Computed values

When SnK$_{6}$F$_{12}$ (R$\bar{3}$, rhombohedral) is calculated with r²SCAN, the ⟨V$_{Bader}$⟩(K) is 19.6 Å³, the ⟨V$_{Bader}$⟩(Sn) is 9.4 Å³ and the ⟨V$_{Bader}$⟩(F) is 17.7 Å³.
We ran r2SCAN+U on O3-sodium cobalt oxide and found that its ⟨V$_{Bader}$⟩(Na) is 7.2 Å³, its ⟨V$_{Bader}$⟩(Co) is 7.4 Å³ and its ⟨V$_{Bader}$⟩(O) is 11.3 Å³.
When Mn$_{2}$C (Pbcn, orthorhombic) is calculated with r²SCAN, the ⟨V$_{Bader}$⟩(Mn) is 10.7 Å³ and the ⟨V$_{Bader}$⟩(C) is 10.1 Å³.
We ran r2SCAN+rVV10 on C10H10Cl6N2O2U (P-1) and found that its ⟨V$_{Bader}$⟩(N) is 12.2 Å³, its ⟨V$_{Bader}$⟩(H) is 5.2 Å³, its ⟨V$_{Bader}$⟩(U) is 16.1 Å³, its ⟨V$_{Bader}$⟩(C) is 10.2 Å³, its ⟨V$_{Bader}$⟩(O) is 17.6 Å³ and its ⟨V$_{Bader}$⟩(Cl) is 31.7 Å³.
We ran r2SCAN+rVV10 on C$_{6}$H$_{8}$NO$_{3}$P (P2$_{1}$, monoclinic) and found that its ⟨V$_{Bader}$⟩(C) is 11.1 Å³, its ⟨V$_{Bader}$⟩(H) is 4.2 Å³, its ⟨V$_{Bader}$⟩(P) is 3.4 Å³, its ⟨V$_{Bader}$⟩(O) is 18.2 Å³ and its ⟨V$_{Bader}$⟩(N) is 14.0 Å³.
We ran r²SCAN on palladium diselenide (C2/m, monoclinic) and found that its ⟨V$_{Bader}$⟩(Pd) is 16.9 Å³ and its ⟨V$_{Bader}$⟩(Se) is 22.5 Å³.
When Pd$_{2}$Y$_{5}$As (I4/mcm, tetragonal) is calculated with r²SCAN, the ⟨V$_{Bader}$⟩(Y) is 18.7 Å³, the ⟨V$_{Bader}$⟩(Pd) is 31.9 Å³ and the ⟨V$_{Bader}$⟩(As) is 36.4 Å³.
We ran r²SCAN on BaCu2SnGe (P4/nmm) and found that its ⟨V$_{Bader}$⟩(Ba) is 25.1 Å³, its ⟨V$_{Bader}$⟩(Cu) is 17.1 Å³, its ⟨V$_{Bader}$⟩(Sn) is 25.7 Å³ and its ⟨V$_{Bader}$⟩(Ge) is 22.9 Å³.
We ran r²SCAN on MgSnB$_{2}$O$_{6}$ (R$\bar{3}$, rhombohedral) and found that its ⟨V$_{Bader}$⟩(Mg) is 4.8 Å³, its ⟨V$_{Bader}$⟩(Sn) is 9.7 Å³, its ⟨V$_{Bader}$⟩(B) is 1.5 Å³ and its ⟨V$_{Bader}$⟩(O) is 13.1 Å³.
When PtRhNi$_{2}$Si$_{2}$ (P4mm, tetragonal) is calculated with r²SCAN, the ⟨V$_{Bader}$⟩(Ni) is 10.6 Å³, the ⟨V$_{Bader}$⟩(Rh) is 15.8 Å³, the ⟨V$_{Bader}$⟩(Pt) is 18.2 Å³ and the ⟨V$_{Bader}$⟩(Si) is 9.4 Å³.
When Al$_{2}$ZnCu$_{8}$ (P$\bar{1}$, triclinic) is calculated with r²SCAN, the ⟨V$_{Bader}$⟩(Cu) is 13.2 Å³, the ⟨V$_{Bader}$⟩(Zn) is 12.4 Å³ and the ⟨V$_{Bader}$⟩(Al) is 7.3 Å³.
When Zn$_{3}$RuY$_{4}$ (P4/mmm, tetragonal) is calculated with r²SCAN, the ⟨V$_{Bader}$⟩(Y) is 16.7 Å³, the ⟨V$_{Bader}$⟩(Ru) is 28.0 Å³ and the ⟨V$_{Bader}$⟩(Zn) is 26.7 Å³.
When In$_{6}$Mg$_{5}$ (C2/m, monoclinic) is calculated with r²SCAN, the ⟨V$_{Bader}$⟩(Mg) is 9.0 Å³ and the ⟨V$_{Bader}$⟩(In) is 36.3 Å³.
We ran r²SCAN on Ru$_{2}$FeZr$_{3}$ (P4/mmm, tetragonal) and found that its ⟨V$_{Bader}$⟩(Zr) is 13.5 Å³, its ⟨V$_{Bader}$⟩(Fe) is 18.1 Å³ and its ⟨V$_{Bader}$⟩(Ru) is 21.6 Å³.
We ran r²SCAN on Ca2MnGaS5 (Cmc21) and found that its ⟨V$_{Bader}$⟩(Ca) is 13.7 Å³, its ⟨V$_{Bader}$⟩(Mn) is 10.8 Å³, its ⟨V$_{Bader}$⟩(Ga) is 11.8 Å³ and its ⟨V$_{Bader}$⟩(S) is 27.6 Å³.
When VNiAsO$_{6}$ (P$\bar{3}$1c, trigonal) is calculated with r2SCAN+U, the ⟨V$_{Bader}$⟩(Ni) is 9.2 Å³, the ⟨V$_{Bader}$⟩(V) is 6.1 Å³, the ⟨V$_{Bader}$⟩(As) is 5.7 Å³ and the ⟨V$_{Bader}$⟩(O) is 11.3 Å³.